| Compound | System | Method | Remark | Si–N bond length of the newly formed bond in the product [Å] |
|---|---|---|---|---|
| non-crystalline Si3N4 with 4.3 surface NH2 and 4.3 surface NH per square nanometer | reaction N-H* + SiMe3(NMe2) → N-SiMe3* + HNMe2 (SiMe3(NMe2) = (dimethylamino)trimethylsilane), A = 1.16 nm² per cell | r2SCAN+rVV10 | its edge-sharing tetrahedra may be unusually reactive; one patch of a glass that a learned potential made; the slab has a lower form | 1.74 |
| methylated amorphous SiO2 (a model of SiOCH), with 2.8 Si-CH3 and 1.4 OH per nm² | reaction OH* + toluidine → C7H8N* + H2O (toluidine = p-toluidine), 1.45 nm² cell | r2SCAN+rVV10 | one patch of a glass that a learned potential made; the slab may have a lower form | 1.70 |
| Si0.5Ge0.5(100)-(2×1):H (1 H per dimer atom) | reaction Si-H* + Hf(NMe2)4 → Si-NMe2* + HfH(NMe2)3 (Hf(NMe2)4 = tetrakis(dimethylamido)hafnium), A = 1.22 nm² per cell | r2SCAN+rVV10 | one random arrangement of the alloy | 1.73 |